[LAK on r2SCAN geometries] amorphous oxide of In and Zn in the atomic ratio 2:1, In atom (bonded to 5 O at 2.06 to 2.30 Å), defect-free quenched configuration #8 (remark: such values missed their lab check, which had only other elements; a learned potential made the glass): ¹¹⁵In quadrupole coupling C_Q (eQV_zz/h) = -129 MHz